DFT results

compound  symmetry  case  theory  remark  result
amorphous oxide with a metal composition of In:Ga:Zn = 1:3:6  -  O atom (of a hydroxyl; neighbours In at 2.10 Å (which has 5 O), Zn at 2.26 Å (5 O), In at 2.28 Å (5 O); H at 0.990 Å; 0.99 Å from the defect) at an O vacancy holding two H (charge +2; as one H on metal and a hydroxyl; the missing O was bonded to 3 In and 1 Zn; nearest metals In at 2.2 Å, In at 2.4 Å, Zn at 2.5 Å, In at 3.1 Å and In at 3.2 Å)  HSE06 ΔSCF on r2SCAN geometries  a learned potential made the glass; without the cell's charged background, about 0.2 eV higher per unit of positive charge  O 1s XPS binding energy shift vs. the mean over O atoms in the defect-free film 1.17 eV
the reaction Al(CH3)2ClI* → Al(CH3)2Cl* + I* on Al-terminated D023-ZrAl3(110)  -  -  optB88-vdW//rev-vdW-DF2  the same calculation in rev-vdW-DF2 missed its lab check; the saddle is mainly another motion than the bond's breaking  transition-state energy relative to the adsorbed reactant 0.41 eV
Si on Ga's site with added H near the interface of Si3N4 on the polar faces of GaN  -  in the GaN, 5.9 Å away from interface 1 with Si3N4, gallium face (0001)  HISS  one site in one model; the passivant doesn't stay bonded at the defect; not checked against measurements  binding energy Eb referenced to an isolated H atom, positive for a bound state, with the defect charge unchanged at +1 -0.07 eV; energy released on binding a free H atom when EF lies at the top of the GaN valence band 3.19 eV; H binding energy Eb (free-atom reference, positive if bound, EF at GaN midgap) 1.16 eV
carbon  Fd-3m  interstitial O at the 30° Shockley partial, Burgers vector 1/6⟨112⟩, line along ⟨110⟩, glide plane (111), core structure: glide set, with its core atoms paired along the line, one defect per 10.1 Å of line  DFT-r2SCAN  this method missed its lab check in Si  binding energy to the dislocation in charge state 0 (positive = attractive) 5.00 eV
the aqueous equilibrium [WO2(C2H4NO2)(C2H5NO2)(OH)] ⇌ [WO3(C2H4NO2)(C2H5NO2)]⁻ + H⁺  -  ligand, in any protonation state: glycinate  ωB97M-V/SMD//B3LYP-D4 with no outer waters and a literature proton hydration energy  this method missed its lab check; the method's mean absolute error on like measurements is 4.1 log units  acidity constant pK_a at 25 °C 4.4; ΔG°_rxn(25 °C) 25.2 kJ mol⁻¹
Zn4SeS3  P-43m  substitutional As impurity at the Zn site, atomically ordered alloy  DFT-HSE06  -  distance between As and its nearest neighbor S in the 0 charge state 2.44 Å; arsenic displacement from the lattice site in the 0 charge state 0.63 Å; distance between As and its nearest neighbor S in the -1 charge state 2.49 Å; arsenic displacement from the lattice site in the -1 charge state 0.78 Å
(2×1) Si(100) with H on every dimer atom, one each  -  etch step I(g) → I (on its neighbour Si and a further Si), with the surface's Si-Si parted (the first reaction of I• near the Si-Si back bond of (*Si)2(*SiH)SiI), in-plane supercell area: 1.18 nm2  HSE06-D3(BJ)//r2SCAN+rVV10  this method missed its lab check on barriers; a barrierless path may exist; a lower path may exist; another bond may react more easily; semilocal DFT tends to lower or remove radicals' barriers; the saddle may be that of another motion  transition-state energy relative to the final state, ETS − EFS 0.18 eV
a-Ga-Zn-O (cation ratio Ga:Zn = 5:1)  -  O atom (bonded to 3 Ga; 2.65 Å from the defect) at an O vacancy holding one H (charge +1; as H on metal; the missing O was bonded to 3 Ga and 1 Zn; nearest metals Ga at 1.7 Å, Ga at 2.1 Å, Ga at 2.3 Å, Zn at 2.8 Å and Ga at 3.5 Å)  HSE06 on r2SCAN geometries  such values missed their lab check; a learned potential made the glass  ¹⁷O quadrupolar coupling constant C_Q 5.92 MHz
reaction SiH3N(CH3)2* → SiH2N(CH3)2* + H* on Si-terminated tetragonal WSi2(112) precovered with 9.6 CO per nm²  -  periodic surface cell of 1.24 square nanometres  RPBE//rev-vdW-DF2  the surface itself rearranges; the layer rearranges into a lower form than its reference; an adsorbed state may be short-lived; the layer has a lower arrangement that the search missed; the barrier may be far too high, as the path may not begin at the reactant's lowest pose; the saddle has no imaginary mode on a rigid slab; counts from the reactant's rearranged layer; the search may have missed a lower arrangement of the layer; may include a further rebuilding of the surface; the layer is metastable; the reactant is unbound in this method, so this means little  transition-state energy relative to the adsorbed reactant 0.84 eV
zinc blende Al0.75Sc0.25N with Hf on 2.08% of the cation sites and C on 2.08% of the anion sites  -  stress-free, one quasi-random Al35Sc12HfCN47 cell  r2SCAN+rVV10  -  mean net Bader charge of Al 2.48 e; mean net Bader charge of Sc 1.86 e; mean net Bader charge of Hf 2.14 e; mean net Bader charge of N -2.31 e; mean net Bader charge of C -2.67 e
amorphous InGaZnO4  -  H atom (neighbours Ga at 1.61 Å (which has 3 O), Zn at 2.16 Å (4 O), In at 2.26 Å (5 O); nearest O at 2.42 and 2.67 Å) at an O vacancy holding one H (charge 0; as H on metal; the missing O was bonded to 1 In, 2 Ga and 1 Zn; nearest metals Ga at 1.8 Å, Zn at 2.1 Å, In at 2.3 Å, Ga at 2.4 Å and In at 3.3 Å)  DFT-r2SCAN  a learned potential made the glass; it may ionize in a larger cell; this form is never the stable one in HSE06  atomic s spin population ρs in the PAW sphere 0.002 electrons
non-crystalline Ta2O5 carrying 4.7 OH per nm² of surface  -  surface O atom (bonded to H and Ta, and to Al of the adsorbate; 1.0 Å below the adsorbate-free surface's top heavy atom) beside the adsorbed product of the step O-AlMe(OiPr)* + H2O → O-Al(OH)(OiPr)* + CH4 (earlier: AlMe2(OiPr) monomer binds at O-H and loses Me as CH4), coverage = 0.79/nm2  r2SCAN ΔSCF on r2SCAN+rVV10 geometries  its lab check passed, but had no case like this; one small patch, and a learned potential made the glass; the surface is metastable, as it has a lower form; the product may have lower forms  binding energy Eb of the oxygen 1s level with respect to the vacuum level of the surface without adsorbates (calibrated to one measured line) 537.03 eV; O 1s chemical shift referenced to the substrate's own O 1s line 1.80 eV; initial-state component of the O 1s binding energy shift with respect to the substrate line 0.40 eV; final-state (screening) contribution to the O 1s binding energy shift from the substrate line 1.40 eV
Rh(acac)(CO)2* → Rh(acac)(CO)* + CO* on Rh(111) with 11.4 Al per nm² preadsorbed  -  1.57 nm² cell, acac: acetylacetonate  r2SCAN+rVV10//rev-vdW-DF2  the same calculation in rev-vdW-DF2 missed its lab check on clean surfaces' barriers; the layer has a lower arrangement that the search missed; the surface itself rearranges; the search may have missed a lower arrangement of the layer; the slab's lower magnetic state isn't used  apparent activation energy relative to the gas-phase reactant -4.03 eV
Si0.5Ge0.5(100) 2×1 with a single F bonded to each dimer atom  -  etch step (*Ge)GeF3 + HF(g) → *GeH + GeF4(g) (HF breaking the last Ge-Ge back bond; once the site has reacted with 2 F2), in-plane supercell area: 1.22 nm2  ωB97M-V//r2SCAN+rVV10  not checked against measurements; one random arrangement of the alloy  ΔE_ads before reaction (negative if bound) -0.45 eV; ΔEr from isolated reactants to desorbed products 0.47 eV; ΔE_rxn (separated reactants → adsorbed products, before desorption) -0.08 eV; E_des of the gaseous product 0.55 eV
amorphous SiBCN containing 8 atomic percent hydrogen (modeled as Si28B24N54C8H10)  -  reaction B-N + HBr → B-Br + H-N of one molecule with one B-N bond, reaction at one typical bond 1.43 Å long, with 2 N and 1 C around the attacked boron and 2 B and 1 Si around the outgoing nitrogen, whose remaining bonds lie 107° and 120° from the reacting bond  PBE0-D3(BJ) on r2SCAN+rVV10 geometries  the glass is a bond-switching model; this glass's gap and easiest reactions may be those of defects; the attacked bond doesn't fully break  calculated Γ-point band gap of the product supercell 3.88 eV
β-silicon nitride  -  O-O pair (O_i–O_i), total magnetic moment 0 μB for q = 0 and 1 μB for q = -1, metastable configuration at q = -1  HISS  a lower electronic state was found; such values missed their lab check  free-to-bound emission linewidth at 0 K (electron capture in charge state 0) 0.60 eV; emission bandwidth at 0 K for hole capture by a center of charge -1 0.63 eV
O vacancy close to the SiO2/Si0.25Ge0.75(001) interface, with unstrained Si0.25Ge0.75  -  4.4 Å from interface 2 in a-SiO2, coordinated by 2 Si  TASK  one site in one model; shallow levels aren't counted  stable charge state q for EF anywhere in the Si0.25Ge0.75 band gap 0.00 e
RhCl(CO)2 adsorbed on a MnP-type RhSi(011) slab (axes b < a < c), Si-terminated and precovered with 7.6 Cl per nm²  -  periodic surface cell of 1.58 square nanometres  rev-vdW-DF2  this method missed its lab check on clean surfaces; the layer rearranges into a higher form than its reference, and a lower one may exist; an adsorbed state may be short-lived; it may split as it lands  ΔΔE_ads vs. clean surface (positive = weaker binding) 1.43 eV
Zr on Ni's site in amorphous Ni50Zr50  -  mean over sites  DFT-r2SCAN  a learned potential made the glass  net atomic charge of Zr from Bader analysis 0.30 e; volume of the Bader basin of Zr 19.6 Å3; magnetic moment on Zr 0 μ_B; nearest-neighbour distance from Zr 2.63 Å
purple plague  Fm-3m  substitutional W impurity at the Au site, rich limits from the elemental reference phases or the onset of spontaneous vacancy formation, neglecting secondary compound phases  optB86b-vdW on r2SCAN geometries  not checked against measurements  defect formation energy of dissolved W, Au-rich chemical potentials, bulk W reference 3.37 eV; defect formation energy of dissolved W, Al-rich chemical potentials, bulk W reference 2.05 eV
IrSi  Pnma  Cr on Si's site, rich limits set by the pure elements or spontaneous vacancies, ignoring other compounds  RPBE on r2SCAN geometries  not checked against measurements  defect formation energy of dissolved Cr, Ir-rich chemical potentials, bulk Cr reference 1.00 eV; defect formation energy of dissolved Cr, Si-rich chemical potentials, bulk Cr reference 2.32 eV
adsorbate-free Ir(111)  -  band of the skeletal bend at N bonded to two C and two Ir (mixed with the skeletal bend at Ir bonded to 9 Ir and N; the 3rd highest in wavenumber of 3 such; one mode per cell) at the reacting site before the step NMe2* + H* → HNMe2 (earlier: HNMe2 dissociates at a bond to H), slab model with a cell area of 1.0 nm²  r2SCAN+rVV10  -  contribution of the assigned motion to the band 50 %
m-hafnia  -  Ta-La pair (Ta_Hf–La_Hf), charge +1, spin 1/2, about C1 symmetry, nucleus: Ta with 7 O at 1.89 to 2.23 Å, part of the defect, 3.91 Å from the atom with the most spin  DD-PBE0 on HSE06 geometries  transition-metal guests' couplings missed their lab check; the isotropic part lacks core polarization  ¹⁸¹Ta anisotropic hyperfine parameter b (A∥ = a + 2b) 0.09 MHz
4H-SiC(0001), with one OH on each top Si atom  -  band of the Si-O stretch of OH bonded to Si (mixed with the motion of the slab's own bonds; bend of OH bonded to Si; 7 modes per cell) at the reacting site after the step O-H* + MoO2Cl2 → O-MoO2Cl* + HCl, 1.0 nm² cell  DFT-PBEsol  not checked against measurements; an idealized termination; the product may have lower forms; rough, from few k-points  absolute IR intensity A per cell (E ∥ surface, both directions summed) 320 km/mol